DFT results

Formula, Symmetry, System, Method, Ionisation energy [eV]
ordered GaP0.5As0.5, P21/m, "(0 1 0) surface plane, 13.7 Å thick", r2SCAN+SOC, 5.06
PbCd2STe2, P3m1, "(11-20) surface plane, 4.7 Å thick", TASK, 5.56
CrClBr2, C2/m, "two-dimensional structure, 1 monolayer", HSE, 7.70
ordered Hf0.5Zr0.5SnS4, I-4m2, "(1 0 0) surface plane, 12.5 Å thick", r²SCAN, 6.26
CdZnS2, Cm, "(010) surface, 3.9 Å film", r²SCAN, 6.24
TlNbOF4, C2, "(1 0 0) surface plane, 4.6 Å thick", HISS, 9.77
Rb2AuCuTe2, -, "(100)-cut slab, around 8 Å in thickness, indices relative to the ordered structure's axes, outermost Rb exchanged for Tl", r²SCAN, 4.62
In2TiF6, C2/m, "(010) surface, 15.0 Å film", r²SCAN, 6.39